Computed values

r2SCAN0 gives O28 Pb1 Sc8 Si7 (No. 8) (no spin) an E_f of -3.33 eV per atom.

r2SCANh predicts that hexagonal GdInO3 has an E_f of -2.80 eV per atom.